Ga2Se2Te [I41md], Ag substituting for Ga, 1 in 12 by DSH → theoretical widest band gap in the vicinity of the Fermi level 1.941 eV, theoretical electronic gap between occupied and empty levels 0.000 eV
HfZr6N7 (hafnium zirconium nitride) [I4/mmm], oxygen substitutional on nitrogen (O_N) (site 2 of 4), 14.3% O doping by DFT-LDA → near-Fermi-level density of states (DOS, window half-width ≈ 0.4 eV) 0.351 states/eV per atom
CsK2At3 (10-10) [P-3m1], film thickness 9.0 Å by DFT (r2SCAN) → electron affinity 1.8 eV
Y3RuGa3Ge2 (yttrium ruthenium gallium germanide) [P-62m], (10-10)-oriented surface, film thickness 17.9 Å by MS-PBEl → electron work function 3.0 eV
fergusonite YNbO4 [C2/c], Sc substituting for Nb, 1 in 4 by hybrid DFT (HSE06) → a-axis length 7.026 Å, b-axis lattice constant 10.96 Å, unit-cell parameter c 5.116 Å, average distance from the impurity site to the 4 nearest atoms 2.053 Å, atomic volume change ΔΩ/Ω0 1.148 %
Mo2CrMn3 intermetallic [R-3m], vanadium substitutional on chromium, site fraction 1/4 by hybrid DFT (HSE06) → near-Fermi-level density of states (DOS, window half-width ≈ 0.4 eV) 0.786 states/eV per atom
V10Mo intermetallic [C2/m] by DFT (PBEsol) (remark: without LO-TO splitting) → top zone-centre optical mode 269 cm^-1
VMn3Te8 [R-3m] by HISS → highest spin magnetic moment among all atomic sites 4.108 Bohr magnetons
B4P2AsSb [P-4m2], neutral P vacancy, 32-atom cell, from the pure elements by DFT (r2SCAN) (remark: doubtful: the cell, or its vacuum, may be too small for this result) → E_f 4.9 eV
Y2FeZnC (yttrium iron zinc carbide) [P4/mmm], copper substitutional on iron (Cu_Fe), site fraction 1/6 by SevenNet-l3i5 (machine-learned potential) → substitution energy 0.5 eV
RhZn intermetallic, (110)-oriented film, approximately 10 Å thick, with Ni on the outermost Rh sites by DFT (PBEsol) → avg. NN distance rNN 2.492 Å, thickness t measured between outermost atomic centres 8.403 Å, nearest-neighbour distance from a substitution site to the rest of the slab 2.418 Å
NbSiC2 (100) [Pmn2_1], film thickness 7.9 Å by DFT (r2SCAN) → theoretical band gap 0.0 eV
WVO4 (tungsten vanadium oxide) [I4_1md], nitrogen substitutional on oxygen (N_O) (next to 2 V and 1 W), 4.17% N doping by r²SCAN-L → near-Fermi-level density of states (DOS, window half-width ≈ 0.4 eV) 0.380 states/eV per atom
VMoMn4 intermetallic [F-43m], iron substitutional on manganese (Fe_Mn), site fraction 1/16 by DFT (r2SCAN) → a-axis length 6.571 Å, average distance from the impurity site to the 6 nearest atoms 2.335 Å, atomic volume change ΔΩ/Ω0 -0.221 %
Mn3FeZn2Al2 intermetallic [Fmmm] by DFT (r2SCAN) → near-Fermi-level density of states (DOS, window half-width ≈ 0.4 eV) 0.488 states/eV per atom, spin polarization near the Fermi level -36.41 %, VRH shear modulus G 74.00 GPa, Young's modulus (Voigt–Reuss–Hill average) 183.1 GPa, highest spin magnetic moment among all atomic sites 3.272 Bohr magnetons, E_mix (ref. Fe2ZnAl and Mn2ZnAl, both P4/mmm) -8.052 meV atom⁻¹
CaTiF6 (calcium titanium fluoride) [Fm-3m], (001)-oriented surface, film thickness 16.5 Å by SOGGA → electron affinity 4.5 eV
MgRu2Al3 intermetallic [P4/mmm], (101)-oriented surface, film thickness 11.7 Å by SevenNet-l3i5 (machine-learned potential) → surface formation energy 1.9 J/m^2
Cs2PbGe2Te4 [C2/m] by DFT (r2SCAN) (remark: doubtful) → reciprocal of the direction-averaged inverse hole effective mass 0.664 m_0
SrAg2GaSn intermetallic [Imm2], neutral interstitial gallium (Ga_i), 25-site supercell, all Δμ = 0 relative to the elemental phases by DFT (r2SCAN) → E_f 1.3 eV
SnMoSe4 (tin molybdenum selenide) [Cm], neutral tin vacancy (V_Sn), 36-site supercell by rVV10 → near-Fermi-level density of states (DOS, window half-width ≈ 0.4 eV) 0.566 states/eV per atom
RbTe (rubidium telluride) [Pbam], barium substitutional on rubidium (Ba_Rb), site fraction 1/16 by r²SCAN+D4 (remark: doubtful: the cells may be in different spin or electronic states, so their differences needn't come from the stated change) → theoretical widest band gap in the vicinity of the Fermi level 0.841 eV
Sc5Ag4Zn intermetallic [P4/mmm], (101)-oriented surface, film thickness 9.9 Å by DFT (r2SCAN) → near-Fermi-level density of states (DOS, window half-width ≈ 0.2 eV) 0.919 states/eV per atom
HgZn5Te6 [P-4m2] by DFT (r2SCAN) → a-axis length 4.370 Å, unit-cell parameter c 18.62 Å
TaSn3S4Se4 [P2/m], iodine substitutional on selenium (I_Se) (next to 3 Sn), site fraction 1/8 by SevenNet-l3i5 (machine-learned potential) (remark: doubtful: it includes the strain energy of another functional's geometry) → substitution energy -0.1 eV